Q: What does rev-vdW-DF2 give for the reaction Si2H6* → SiH3SiH2* + H* on Si-terminated IrSi(011) (axes b < a < c) precovered with 5.1 F per nm² (1.57 nm² cell) (remark: not checked against measurements; an adsorbed state may be short-lived; it may split as it lands; a bond is so stretched that an adsorbate may be little more than its pieces)?
A: The ΔEr (each adsorbed species calculated separately) is -1.82 eV.

Q: What does RPBE//rev-vdW-DF2 give for the reaction Al(CH3)3* → Al(CH3)2* + CH3* on Al-terminated θ-CuAl2(001) precovered with 2.2 Me-amd per nm² (1.83 nm² cell, Me-amd: N,N'-dimethylacetamidinate) (remark: this method puts whole depositions too far uphill; the layer has a lower arrangement that the search missed)?
A: The ΔEr (each adsorbed species calculated separately) is -0.34 eV.

Task: estimate the r²SCAN+rVV10//rev-vdW-DF2 result for the surface reaction HCOOH* → HCOO* + H* over Ru(0001) at a chd coverage of 1.9 per nm² (1.59 nm² cell, chd: 1,3-cyclohexadiene) (remark: not checked against measurements).
Answer: ΔEr (each adsorbed species calculated separately) -1.53 eV

Q: What does r²SCAN on r²SCAN+rVV10 geometries give for the reaction Si-Si + NH3 → Si-NH2 + H-Si of one molecule with one Si-Si bond in silicon-rich amorphous SiN:H containing 13 at.% hydrogen (modeled as Si₅₂N₅₆H₁₆) (at a representative 2.36 Å Si–Si bond, attacked Si coordinated by 1 H, 2 N and 1 Si, leaving Si by 3 N and 1 Si at 104°, 107° and 116° to the bond) (remark: the same calculation in r2SCAN+rVV10 missed its lab check on reaction energies; the glass is a bond-switching model)?
A: The product-state energy with the free molecule plus empty glass as the zero of energy (negative = more stable) is 0.77 eV.

Q: What does optB88-vdW//rev-vdW-DF2 give for the reaction acac* + H2O2* → Hacac* + OOH* on Pt(111) (Hacac: acetylacetone (enol), acac: acetylacetonate) (remark: not checked against measurements)?
A: The ΔEr (each adsorbed species calculated separately) is -0.11 eV.

Q: What does r²SCAN+rVV10//rev-vdW-DF2 give for the elementary step CH₃C(CH₃)NCH* + * → CH₃C(CH₃)N* + CH* on Al-terminated NiAl(100) (remark: not checked against measurements)?
A: The ΔEr (each adsorbed species calculated separately) is -1.07 eV.

Q: What does RPBE//rev-vdW-DF2 give for the reaction CH3CH2I* → CH2CH2I* + H* on Ir(111) precovered with 11.6 F per nm² (1.03 nm² cell) (remark: not checked against measurements)?
A: The ΔEr (each adsorbed species calculated separately) is 0.68 eV.

Task: estimate the r²SCAN+rVV10//rev-vdW-DF2 result for chlorine transfer from adsorbed SiCl₂F to the Si-terminated HfSi(210) surface (b < c < a setting) to form adsorbed SiClF (remark: not checked against measurements).
Answer: ΔEr (each adsorbed species calculated separately) -0.10 eV

Task: estimate the PBE0-D3(BJ) on r²SCAN+rVV10 geometries result for the reaction Si-H + H2S → Si-SH + H2 of one molecule with one Si-H bond in amorphous Si₄₀C₄₄H₆₀ (SiC:H, [H] = 42 at.%) (scissile bond 1.5 Å, one site picked for a low-lying TS, Si reaction center bound to 1 H and 3 C, departing H bound to 1 Si) (remark: the same calculation in r2SCAN+rVV10 missed its lab check on reaction energies; the glass is a bond-switching model).
Answer: net reaction energy (zero at infinitely separated molecule and glass, byproduct evolved as free gas, exothermic negative) -0.49 eV

Task: estimate the rev-vdW-DF2 on r²SCAN+rVV10 geometries result for the reaction Sc-O + HF → Sc-F + H-O of one molecule with one Sc-O bond in Sc₂O₃ glass (one scissile bond of 2.18 Å picked for a low-energy TS, attacked Sc centre bearing 7 O, departing O bearing 4 Sc at 98°, 104° and 143° to the scissile bond) (remark: the same calculation in r2SCAN+rVV10 missed its lab check on reaction energies; a learned potential made the glass; other bonds change too; the search is unsure in glasses with a metal; the molecule falls apart with no barrier; the attacked bond doesn't fully break).
Answer: product-state energy with the free molecule plus empty glass as the zero of energy (negative = more stable) -1.04 eV

Task: estimate the r²SCAN+rVV10 result for the reaction Br* + H* → HBr(g) (recombinative desorption) at two bonded surface atoms (C-Br and C-H) on otherwise H-terminated diamond (110) surface (slab model with a 1.07 nm² lateral cell) (remark: not checked against measurements; the surface rearranged as it relaxed).
Answer: overall reaction energy, products separated 2.51 eV

Q: What does r²SCAN+rVV10 give for the reaction In (second layer) + Si (top layer) → In (top layer) + Si (second layer) (direct exchange between the top two layers; the two bonded atoms swap places directly, with no adatom or vacancy to help) on clean Si(001)-2×1, strained by −3.0% in its plane (2.22 nm² cell) (remark: not checked against measurements; the surface rearranged as it relaxed)?
A: The ΔE_rxn is -0.91 eV.